Computed values

Q: What does r²SCAN+D3(BJ) give for MoNbS₂Se₂ (Amm2, No. 38)?
A: The electronic DOS in a window of about ±0.4 eV centered on the Fermi energy is 0.466 states/eV per atom.

Q: What does DFT (r2SCAN) give for Zn6TiO8 (Fm-3m) (-0.75% uniaxial strain along [111])?
A: The lattice parameter a is 8.516 Å, the mass density is 6.110 g/cm3, the mean distance to the closest neighbouring atom is 2.050 Å, the shortest center-to-vertex distance in the Ti coordination polyhedron is 1.964 Å, the largest Ti–ligand distance in the first coordination shell is 1.964 Å and the mean strain normal to the load axis is 0.227 %.